First-principles data

| Formula | Symmetry | System | Theory | Remark | Result |
|---|---|---|---|---|---|
| amorphous InGaZnO4 surface bearing 6.9 OH groups per nm² | - | reaction O-H* + Ru(EtCp)2 → O-Ru(EtCp)* + EtCpH (Ru(EtCp)2 = bis(ethylcyclopentadienyl)ruthenium) at a full inhibitor layer of butanethiol (bound by BuSH + OH* → C4H9S* + H2O; 5.2 per nm²), 1.16 nm² cell | rev-vdW-DF2//r2SCAN+rVV10 | not checked against measurements; from a constrained structure, not a true saddle; one patch of a glass that a learned potential made; the slab has a lower form | transition-state energy (relative to the separated reactants) 5.32 eV; activation barrier (from the adsorbed state) 5.95 eV; shift of the transition-state energy by the inhibitor (inhibited less uninhibited surface, each at its best site) 4.60 eV |
| Si(111) surface with each topmost Si atom capped by a single OH | - | etch step (*Si)3Si(OH) + HBr(g) → (*Si)3SiBr + H2O(g) (HBr replacing OH), 1.15 nm² cell | HSE06-D3(BJ)//r2SCAN+rVV10 with a ωB97M-V cluster correction | r2SCAN+rVV10 missed its lab check on barriers; a higher saddle may lie on the way; the saddle covers only a later part of the step | activation barrier (from the start of the path) 0.54 eV; transition-state energy (relative to the separated reactants) 0.00 eV |
| conversion of adsorbed Ru(acac)2 and adsorbed O to adsorbed Ru(CH3C(O)CHC(CH2)O)(acac) and adsorbed OH on Ru(0001) | - | acac: acetylacetonate | r2SCAN+rVV10//rev-vdW-DF2 | this method puts whole depositions too far uphill | reaction energy (each species adsorbed separately) 0.00 eV |
| gas-phase dissociation NHSiMe3 → (CH3)2SiNH + CH3 | - | parent molecule: trimethylsilylaminyl radical | CCSD(T)//ωB97X-D3(BJ) | not checked against measurements | bond dissociation energy at 0 K 1.74 eV |
| homogeneous gas-phase silylation step Zn(CH3)2 + SiH4 → Zn(SiH3)(CH3) + CH4 | - | - | ωB97M-V//ωB97X-D3(BJ) | - | Eckart tunneling factor at the highest transition state (100 °C) 6.5; Eckart tunneling factor at the highest transition state (200 °C) 2.7; Eckart tunneling factor at the highest transition state (300 °C) 1.9; Eckart tunneling factor at the highest transition state (400 °C) 1.6 |
| hexagonal NbN | P-6m2 | vacancy-mediated migration of Ru, on N's site, paired with a vacancy of N, rich limits set by the pure elements or spontaneous vacancies, ignoring other compounds | RPBE on r2SCAN geometries | the same calculation in r2SCAN missed its lab check; may not be converged with the cell's size; a lower path may be missing; diffusion in real samples may be far faster | activation energy of diffusion with equilibrium vacancies (Nb-rich) 3.16 eV; activation energy of diffusion with equilibrium vacancies (N-rich) 5.07 eV |
| gaseous Ir(C5Me5)(C2H4)2⁻ | - | doublet, anion of: bis(ethylene)(pentamethylcyclopentadienyl)iridium | ωB97X-D3(BJ) | more diffuse functions might bind the anion more; the ion is at best metastable | lowest Hirshfeld spin population on one ethylene ligand 0.06; highest Hirshfeld spin population on one ethylene ligand 0.10 |
| F2 precursor or reactant on an unpassivated monoclinic ZrO2(-111) surface | - | coverage 0.75 per nm², reacted: split into 2 × F (on Zr), 1 F-F bond opened | r2SCAN+rVV10 in VASP | not checked against measurements | reactive adsorption energy from the gas (negative if exothermic) -4.48 eV |
| diamond-cubic Ge | Fd-3m | N on Ge's site next to interstitial H, in its lowest form at each charge | HSE06 hybrid DFT | - | lowest principal value of the elastic dipole (positive if it expands the crystal) (charge 0) -11.4 eV; middle principal value of the elastic dipole (positive if it expands the crystal) (charge 0) -11.4 eV; highest principal value of the elastic dipole (positive if it expands the crystal) (charge 0) 7.5 eV |
| initially bare bixbyite In2O3(111), after adsorbing 10.1 HBr per nm² | - | 1.78 nm² cell | r2SCAN+rVV10 | a rebuilt layer, which a real surface needn't reach; from a provisional projection | mean ICOHP of the intact back bonds to O before the modification (lifted surface In bonded to 4 Br of the added atoms) -3.93 eV; mean ICOHP of the intact back bonds to O after the modification (lifted surface In bonded to 4 Br of the added atoms) -2.69 eV |
| ZnO | P63mc | I1 stacking fault on (0001), under 2% tensile biaxial strain in the plane | LDA on r2SCAN geometries | not checked against measurements | fault energy 40.1 mJ/m² |
| clean In0.5Ga0.5As(110) surface | - | etch step *AsH2 + *AsH → *As + AsH3(g) (AsH3 forming from AsH2 and a neighbouring AsH; once the site has reacted with 3 HF), 1.46 nm² cell | HSE06-D3(BJ)//r2SCAN+rVV10 | not checked against measurements; a higher saddle may lie on the way; the alloy is an ordered stand-in; the initial surface may have a lower form; the saddle covers only a later part of the step | activation barrier 0.93 eV |